Simulation summary

compound & symmetry & case & method & remark & result \\
\hline
gas-phase dissociative ionization e⁻ + HfCl3(NHMe) → HfCl3⁺ + NHMe + 2 e⁻ & - & - & PBE0-D3(BJ)//ωB97X-D3(BJ) & not checked against measurements & thermochemical reaction threshold ΔE(0 K) 12.05 eV \\
alpha-tantalum & - & (Si$_{Ta}$–V$_{Ta}$) defect complex, in the lowest-energy configuration along its migration path & RPBE & a rival form or path lies close; the same calculation in PBEsol missed its lab check & defect relaxation volume -14.1 Å³ \\
h-boron nitride & - & Ca$_{B}$ defect, under the most favourable growth conditions for the dopant, Δμ_Ca = -1.6 eV and Δμ_B = -1.77 eV relative to the elemental phases & r2SCAN+rVV10 with HSE06 band edges & not converged with the cell's size; the defect may not keep this charge in a larger cell; not checked against measurements & E$_{form}$ at the VBM (q = -2) 14.29 eV \\
amorphous WO3 with 4.1 OH per nm² (a model of tungsten's native oxide) & - & reaction [C5H13O2Si]* + Ru(tmm)(CO)3 → [C5H13O2Si]Ru(tmm)(CO)2* + CO (Ru(tmm)(CO)3 = tricarbonyl(trimethylenemethane)ruthenium) at a full inhibitor layer of trimethoxy(propyl)silane (bound by Si(nPr)(OMe)3 + H* → SiC5H13O2* + CH4O; 2.0 per nm²), less one molecule per cell,, 1.46 nm² cell, gas at 10 Pa & transition-state theory on HSE06-D3(BJ)//r2SCAN+rVV10 & not checked against measurements; an unconfirmed saddle; one patch of a glass that a learned potential made; with estimated vibrations & log10 of the forward rate constant from the adsorbed state (s⁻¹) at 250 °C -6.3 \\
clean MgO(100) surface & - & O atom (bonded to C, and to Mg of the surface; O-C 1.16 Å, O-surface Mg 2.35 Å; one of 2 alike) of intact adsorbed W(CO)6, at a coverage of 0.71/nm² & r2SCAN+rVV10 & - & z − z(top heavy atom of the adsorbate-free surface) 2.3 Å \\
pristine CoSi$_2$(111) terminated by a complete Si–Co–Si triple layer & - & C atom (bonded to H, 2 C and Pt; one of 3 alike) of intact adsorbed Pt(MeCp)Me3, at a coverage of 0.91/nm² & RPBE ΔSCF on r2SCAN+rVV10 geometries & its lab check passed, but had no case like this & C 1s BE (vs. E$_F$, one-point calibration to experiment) 284.59 eV \\
(0001) surface of ruthenium with every fcc hollow occupied by one hydrogen atom & - & Co atom (in C3H2CoNO4; bonded to H, 3 C and N, and to Ru of the surface) of reacted Co(CO)3(NO) (turned into C3HCoNO4 (with H from the slab, on H and Ru)), at a coverage of 0.99/nm² & r2SCAN+rVV10 & other products may be lower & bonded Co–H distance 1.72 Å; d$_{min}$(Co–C) 1.76 Å; longest Co-C bond distance 1.78 Å; bonded Co–N distance 1.92 Å; adsorbate–substrate bond distance d(Co–Ru) 2.98 Å; z − z(top heavy atom of the adsorbate-free surface) 2.8 Å \\
gas-phase dissociative ionization e⁻ + GeH3(OSiMe3) → GeH2(OSiMe3)⁺ + H + 2 e⁻ & - & - & B2GP-PLYP-D3(BJ)//ωB97X-D3(BJ) & not checked against measurements & thermochemical reaction threshold ΔE(0 K) 10.42 eV \\
α-cristobalite SiO2(101) with 4.9 single silanols per nm² & - & O atom (in Cl4HMoO; bonded to H and Mo; donating an H bond to O) of the adsorbed product of the step O-H* + MoOCl4 → O-MoCl4(OH)*, coverage 0.61 per nm² & r2SCAN ΔSCF on r2SCAN+rVV10 geometries & its lab check passed, but had no case like this; the product may have lower forms & O 1s BE (vs. E$_{vac}$ of the adsorbate-free surface, one-point calibration to experiment) 537.74 eV; O 1s CLS relative to the substrate component -0.23 eV; O 1s initial-state shift vs. the substrate line 1.39 eV; final-state contribution to the O 1s core-level shift relative to the substrate peak -1.62 eV \\
oxidative attack by H$_2$O$_2$ on the Ge–H bond of GeH$_3$-H in water & - & 3 additional explicit water molecules, 1 M etchant, single-step oxidation & ωB97M-V/SMD//B3LYP-D4 & this method missed its lab check; probably too high, as this functional overestimates saddles with a long O-O bond & G$_{TS}$ − ΣG(isolated reactants) (25 °C, Ge-O and H-O formed, Ge-H and O-O cleaved, 4 H transferred) 170.2 kJ/mol \\
amorphous-phase InGaZnO$_4$ & - & O atom (bonded to 2 In and 2 Zn; 3.88 Å from the defect) at an O vacancy (charge +2; the missing O was bonded to 1 In, 1 Ga and 1 Zn; nearest metals Ga at 2.3 Å, In at 2.5 Å, Zn at 2.7 Å, Ga at 2.7 Å and Ga at 3.2 Å) & LAK on r2SCAN geometries & such values missed their lab check; a learned potential made the glass & nuclear quadrupole coupling constant C_Q of ¹⁷O -1.59 MHz \\
gaseous Mo(iPr)F5 & - & name: pentafluoro(isopropyl)molybdenum & ωB97M-V//ωB97X-D3(BJ) & - & Mo(4d) character of the attached electron's orbital at the anion's equilibrium geometry 70 %; F(2p) character of the attached electron's orbital at the anion's equilibrium geometry 23 %; proportion of the added electron's orbital lying outside the occupied shells of the free atoms at the optimized anion geometry 5 %; RMS radius of the excess-electron orbital in the relaxed anion 1.3 Å \\
a-InGaZnO (In:Ga:Zn = 3:1:2) & - & In atom (bonded to 5 O at 2.10 to 2.23 Å), non-defective cell, melt-quench realization 2 & r2SCAN with semicore states & such values missed their lab check, which had only other elements; a learned potential made the glass & ¹¹⁵In quadrupolar coupling constant C_Q -186 MHz \\
dissociation of adsorbed CH$_3$CCH$_3$ into CH$_3$CCH$_2$* and H* on Al-terminated Al$_3$Ti(110) & - & - & rev-vdW-DF2 & this method missed its lab check & activation energy (E$_a$) relative to the adsorbed reactant state 1.22 eV \\
clean TiN(100) surface & - & reaction MoO2Cl2 → MoO2Cl* + Cl* at a full inhibitor layer of pyridine (bound by pyridine → C5H4N* + ½ H2; 4.5 per nm²), 1.78 nm² of surface per supercell & rev-vdW-DF2//r2SCAN+rVV10 & not checked against measurements; from a constrained structure, not a true saddle; the top may be a constrained point on the way into the layer & E$_{TS}$ relative to the separated reactants -0.11 eV; change in transition-state energy due to the inhibitor (inhibited − uninhibited, most favorable site on each) 3.15 eV \\
ordered Hf$_{0.5}$Zr$_{0.5}$O$_2$ & Pc, No. 7 & Cr hopping between interstitial positions, an ordered alloy, path: the lowest for long-range travel along one line, charge 0 & r2SCAN meta-GGA & a change of spin could lower the barrier; a rival form or path lies close; the supercell may bias an open shell's anisotropy; not checked against measurements & lowest eigenvalue of the saddle-point elastic dipole tensor relative to the orientation-averaged ground state (positive for lattice expansion) -2.5 eV; ΔP$_2$ (ΔP$_1$ ≤ ΔP$_2$ ≤ ΔP$_3$), principal values of the saddle-point elastic dipole minus the orientation-averaged ground-state dipole, positive = expansive 6.8 eV; largest principal value of the saddle-point elastic dipole tensor relative to the orientationally averaged ground-state dipole tensor (positive for lattice expansion) 19.4 eV \\
single Cu adatom at a B-type step on Cu(111) & - & - & transition-state theory on PBEsol with r2SCAN+rVV10's prefactor & the same calculation in r2SCAN+rVV10 missed its lab check on barriers; the prefactor is assumed, and may be tenfold off & exchange rate per path for step descent at 25 °C 4.1e+08 s⁻¹; exchange rate per path for step descent at 100 °C 2.2e+09 s⁻¹; exchange rate per path for step descent at 250 °C 1.6e+10 s⁻¹; exchange rate per path for step descent at 400 °C 4.6e+10 s⁻¹ \\
Pd$_3$Bi$_2$S$_2$ (palladium bismuth sulfide) & C2/m, No. 12 & DFT structure at the r2SCAN level, a axis longest and c shortest & r2SCAN with spin–orbit coupling & - & ρ×λ figure of merit (constant mean free path, from the isotropic average of the conductivity tensor) 28.9 ×10⁻¹⁶ Ω m² \\
the gas-phase reaction SeH(NEtMe) → SeH(NHMe) + C2H4 & - & - & PBE0-D3(BJ) & - & absolute wavenumber of the transition state's imaginary normal mode 1246 cm^-1; r‡(C···H), breaking 1.673 Å; r‡(N···C), breaking 1.544 Å; N-H distance of the forming bond at the TS 1.162 Å \\
B2 AuCd & Pm-3m & r2SCAN structure & LAK + Boltzmann transport with a constant relaxation time & the same calculation in r2SCAN missed its lab check on Hall coefficients for a constant mean free path; the lattice has imaginary phonons at 295 K in one or more functionals; the mean Hall coefficient's sign depends on the scattering that is assumed & ordinary R$_H$ (295 K, B → 0) -0.116 ×10⁻¹⁰ m³/C \\
gallium nitride (GaN) & - & (F$_{i}$–F$_{i}$) defect complex, net charge -2 e & r2SCAN meta-GGA & - & net atomic charge from Bader analysis for one Ga atom 1.5 Å from the center of the defect 1.76 e; net atomic charge from Bader analysis for one Ga atom 2.1 Å from the center of the defect 1.66 e; net atomic charge from Bader analysis for one N atom 2.1 Å from the center of the defect -1.58 e; net atomic charge from Bader analysis for one N atom 2.2 Å from the center of the defect -1.61 e; average net Bader charge of 2 gallium atoms at a distance of 2.7 Å from the defect centre 1.67 e; average net Bader charge of 4 nitrogen atoms at a distance of 2.9 Å from the defect centre -1.60 e \\
zinc-blende GeSi & F-43m & B on Si's site, with the pure elements as reservoirs & r2SCAN with HSE06 band edges & not checked against measurements & formation energy for E$_F$ in the middle of the band gap 0.74 eV; thermodynamically stable charge state at E$_F$ = E$_{VBM}$ + E$_g$/2 -1 e \\
Ir(CH$_2$CHCH)(CO)$_3$* → Ir(CO)$_3$* + CH$_2$CHCH* on Ir(211) & - & - & harmonic transition-state theory on rev-vdW-DF2 & this method missed its lab check on barriers; the barrier may be far too high, as the path may not begin at the reactant's lowest pose; only an estimate, as no saddle converged & lg(k$_{fwd}$/s⁻¹) at 200 °C 7.2; lg(k$_{fwd}$/s⁻¹) at 300 °C 8.4; lg(k$_{fwd}$/s⁻¹) at 400 °C 9.2; log10 of the site-normalized backward rate constant in s⁻¹ at unit coverages, 300 °C -5.9 \\
amorphous Ga2O3 & - & H atom (of a hydroxyl; nearest O at 0.968 and 2.42 Å; its O has Ga at 1.92 Å (which has 4 O), Ga at 1.93 Å (5 O)) at interstitial H (charge +1; as a hydroxyl; nearest metals Ga at 2.5 Å, Ga at 2.6 Å, Ga at 2.9 Å, Ga at 3.0 Å and Ga at 3.3 Å) & r2SCAN meta-GGA & such values missed their lab check, which had only other elements; a learned potential made the glass & ²H quadrupole coupling constant C_Q 0.289 MHz; asymmetry parameter of the nuclear quadrupole interaction 0.07 \\